Simulation summary

[r2SCAN+SOC] Os2B3 [P63/mmc]: density of states within about 0.4 eV of the Fermi level = 0.175 states/eV per atom
[SG4] Pt5Pd3 [P4/mmm], neutral Pt vacancy (site 2 of 3), 32-atom cell: density of states within about 0.4 eV of the Fermi level = 1.533 states/eV per atom
[PBEsol+U] LaMn₇O₁₂ [Im-3], substitutional tin on the manganese site (4-fold site), on 1 of 14 sublattice sites: density of states within about 0.4 eV of the Fermi level = 0.151 states/eV per atom, spin polarisation near the Fermi level = 100 %, net spin moment of the cell = 53 μB, largest spin moment on one atom = 4.133 μB
[optPBE-vdW] Pd₇SnP₂ [Fmmm], substitutional gold on the palladium site (12-fold site), on 1 of 21 sublattice sites: density of states within about 0.4 eV of the Fermi level = 0.479 states/eV per atom
[PBEsol] Ag2Al [Cm], neutral Ag vacancy (site 1 of 4), 36-atom cell: density of states within about 0.4 eV of the Fermi level = 0.281 states/eV per atom
[PBEsol] MgLaCoAl₂ [P4/mmm], substitutional copper on the cobalt site, on 1 of 8 sublattice sites: density of states within about 0.4 eV of the Fermi level = 0.445 states/eV per atom
[PBEsol] Mg2ZrFeRh4 [P4/mmm], Cd substituting for Mg (site 2 of 2), 1 in 8: density of states within about 0.4 eV of the Fermi level = 0.383 states/eV per atom, spin polarisation near the Fermi level = -5.54 %, net spin moment of the cell = 16.98 μB, largest spin moment on one atom = 3.263 μB
[BEEF-vdW] Ca₂MnPd₃As₄ [P-4m2]: density of states within about 0.4 eV of the Fermi level = 0.404 states/eV per atom, spin polarisation near the Fermi level = 3.86 %, largest spin moment on one atom = 3.649 μB
[r2SCAN] Ti₂RhCo₅ [I4/mmm], neutral cobalt antisite on the titanium site, 32 atoms per supercell: density of states within about 0.4 eV of the Fermi level = 0.694 states/eV per atom, spin polarisation near the Fermi level = -80.02 %, net spin moment of the cell = 26.66 μB, largest spin moment on one atom = 2.092 μB
[PBEsol] Mo₆IrPt [Pm-3], substitutional gold on the iridium site, on 1 of 4 sublattice sites: density of states within about 0.4 eV of the Fermi level = 1.005 states/eV per atom
[PBEsol] NiAs-type titanium monosulfide: density of states within about 0.4 eV of the Fermi level = 0.549 states/eV per atom
[PBEsol] rock-salt InN [Fm-3m], Ga substituting for In, 1 in 16: density of states within about 0.4 eV of the Fermi level = 0.181 states/eV per atom
[HSE03] HfNi₂Si₂ [I4/mmm]: density of states within about 0.4 eV of the Fermi level = 0.391 states/eV per atom
[r2SCAN] Zr₂PdAl₃ [R-3m], substitutional titanium on the zirconium site, on 1 of 8 sublattice sites: density of states within about 0.4 eV of the Fermi level = 0.813 states/eV per atom
[r2SCAN+rVV10] Ti4NiC2 [Cmcm], Mn substituting for Ni, 1 in 6: density of states within about 0.4 eV of the Fermi level = 0.536 states/eV per atom
[SCAN+rVV10] V4AlC2P [P-6m2], N substituting for C, 1 in 8: density of states within about 0.4 eV of the Fermi level = 0.511 states/eV per atom
[r2SCAN+rVV10] Fe₅Si₃ [P6₃/mcm], substitutional niobium on the iron site (8-fold site), on 1 of 20 sublattice sites: density of states within about 0.4 eV of the Fermi level = 0.663 states/eV per atom, spin polarisation near the Fermi level = -53.48 %, net spin moment of the cell = 37.08 μB, largest spin moment on one atom = 2.431 μB
[OFR2] TaNb2MoS8 [Pmm2], neutral S vacancy (site 3 of 4), 24-atom cell (remark: doubtful: the average over energy may be far from the value at the Fermi level itself, and can even change the other way): density of states within about 0.4 eV of the Fermi level = 0.519 states/eV per atom
[r2SCAN+D3(BJ)] 4Hb-TaS2 [P63/mmc], Pd substituting for Ta (site 1 of 2), 1 in 12: density of states within about 0.4 eV of the Fermi level = 0.492 states/eV per atom
[PBEsol] Sc₃NiZn₂ [C2/m], substitutional platinum on the nickel site, on 1 of 4 sublattice sites: density of states within about 0.4 eV of the Fermi level = 0.741 states/eV per atom
[HSE06] BaZn2Sb2 [I4/mmm], S substituting for Sb, 1 in 10: density of states within about 0.4 eV of the Fermi level = 0.144 states/eV per atom
[r2SCAN] TiWRu₃Ni₃ [P-4m2]: density of states within about 0.4 eV of the Fermi level = 0.807 states/eV per atom
[r2SCAN+SOC] Pd12AgSn3 [P4/mmm]: density of states within about 0.4 eV of the Fermi level = 0.644 states/eV per atom
[PBEsol] MnFeAs [F-43m], substitutional molybdenum on the manganese site, on 1 of 8 sublattice sites: density of states within about 0.4 eV of the Fermi level = 0.604 states/eV per atom, spin polarisation near the Fermi level = 93.66 %, net spin moment of the cell = 15 μB, largest spin moment on one atom = 2.513 μB
[HSE03+SOC] V₅Al₃ [C2/m], substitutional molybdenum on the vanadium site (next to 4 Al and 8 V), on 1 of 20 sublattice sites: density of states within about 0.4 eV of the Fermi level = 0.569 states/eV per atom
[vdW-DF3-opt2] TiNb₂WC₂ [Pm]: density of states within about 0.4 eV of the Fermi level = 0.537 states/eV per atom
[LDA] Mn₈LiCo₁₅Si₈ [F-43m]: density of states within about 0.4 eV of the Fermi level = 0.498 states/eV per atom, spin polarisation near the Fermi level = 31.17 %, largest spin moment on one atom = 2.896 μB
[BEEF-vdW] AuCu₂ [P6₃/mmc], neutral vacant copper site (6-fold site), 36 atoms per supercell: density of states within about 0.4 eV of the Fermi level = 0.301 states/eV per atom
[PBEsol] AlB₂P₃ [P3m1]: density of states within about 0.4 eV of the Fermi level = 0.114 states/eV per atom
[HISS] NbW3Co8 [P-4m2]: density of states within about 0.4 eV of the Fermi level = 0.462 states/eV per atom, spin polarisation near the Fermi level = 11.64 %, largest spin moment on one atom = 2.056 μB
[HSE06] La₂RuN₃ [Immm]: density of states within about 0.4 eV of the Fermi level = 0.466 states/eV per atom
[r2SCAN] NbRh [P4/mmm], substitutional sodium on the rhodium site, on 1 of 16 sublattice sites: density of states within about 0.4 eV of the Fermi level = 0.791 states/eV per atom